Computed values

According to LDA, Pb substituting for In in La7In [Fm-3m] (1 in 4) has a density of electronic states g(E) within roughly 0.4 eV on either side of the Fermi level of 1.333 states/eV per atom.